| Formula | Space group | Theory | Result |
|---|---|---|---|
| cubic AuGeLi2 | F-43m | PBE | DOS near EF (about ±0.2 eV) 0.264 states/eV per atom; Fermi-surface average of vF 9.576 10⁵ m/s; free-carrier plasma energy averaged over all directions 6.564 eV; (ρλ)_avg over directions 11.33 10⁻¹⁶ Ω m² |
| cubic Al2IrLi | Fm-3m | WC | DOS near EF (about ±0.2 eV) 0.388 states/eV per atom; Fermi-surface average of vF 7.802 10⁵ m/s |